Calculated properties

2H-aluminum nitride, S on the N site, charge state +1; r2SCAN (remark: such values missed their lab check, which had only other elements); ΔE_B(Al 2p) relative to the perfect crystal (initial state, mean of 3 atoms 2.2 Å from the defect centre) 0.72 eV; initial-state Al 2p BE shift vs. pristine bulk (one atom, 2.3 Å from defect center) 0.80 eV; initial-state Al 2p BE shift vs. pristine bulk (one atom, 3.1 Å from defect center) 0.67 eV
α-alumina (No. 167), Rh interstitial defect, charge state +3; r2SCAN (remark: such values missed their lab check, which had only other elements); initial-state Al 2p BE shift vs. pristine bulk (one atom, 1.1 Å from defect center) 1.83 eV; ΔE_B(Al 2p) relative to the perfect crystal (initial state, mean of 3 atoms 3.1 Å from the defect centre) 1.23 eV; initial-state Al 2p BE shift vs. pristine bulk (one atom, 3.4 Å from defect center) 1.27 eV; initial-state Al 2p BE shift vs. pristine bulk (one atom, 3.7 Å from defect center) 1.27 eV